Calculated properties

Sr2Pd4As3Pb (space group P-4m2) by MS-B86bl -> average volume per atom 21.1 A^3/atom
Ba2Al3FeO8 (space group P3) by MACE-MPA-0 (machine-learned potential) -> average volume per atom 15.9 A^3/atom
La12In3Al (space group P4/mmm) by PET-MAD-S 1.6 (machine-learned potential) -> average volume per atom 32.5 A^3/atom
Mg2Mo4NiRh5 (space group I4/mmm), (001)-plane biaxial strain: +1% by PET-OMat-S (machine-learned potential) -> average volume per atom 14.8 A^3/atom
LaNiGe (space group P6_3/mmc) by DFT (PBEsol) -> average volume per atom 20.5 A^3/atom
SnC (space group P3m1) by r2SCAN+D3(BJ) -> average volume per atom 15.9 A^3/atom
CuZrPO5 (space group C2/c) by MACE-MPA-0 (machine-learned potential) -> average volume per atom 13.6 A^3/atom
Lu3PdNi2 (space group P4/mmm) by DFT (r2SCAN) -> average volume per atom 18.3 A^3/atom
NbV4Co (space group F-43m) by DFT (PBEsol) -> average volume per atom 13.6 A^3/atom
Cs2PtF6 (space group P-3m1) by rev-vdW-DF2 -> average volume per atom 19.0 A^3/atom
PI5 (space group P4/nmm) by r2SCAN+D3(BJ) -> average volume per atom 40.0 A^3/atom
Ta2W5 (space group R-3m) by HISS -> average volume per atom 16.3 A^3/atom
BaPd4O8 (space group R-3m) by MACE-MPA-0 (machine-learned potential) -> average volume per atom 16.2 A^3/atom
Pd5Sn (space group Pmmn) by PET-OMAD-S (machine-learned potential) -> average volume per atom 15.2 A^3/atom
Y2BiO2 (space group I4/mmm), pressure: 7.5 GPa by DFT (PBEsol) -> average volume per atom 18.1 A^3/atom
HfPdFeGa (space group F-43m) by DFT (r2SCAN) (remark: not the ground state) -> average volume per atom 15.2 A^3/atom